diamond cubic Si, Pt_Si–Al_Si complex, charge 0, spin 1/2, about C1 symmetry, nucleus: Si with 3 Si at 2.34 to 2.36 Å and 1 Pt at 2.35 Å, with the most spin
functional: DD-PBE0 on HSE06 geometries
∫(ρ↑ − ρ↓) dV over the atom's Voronoi cell: 0.182 electrons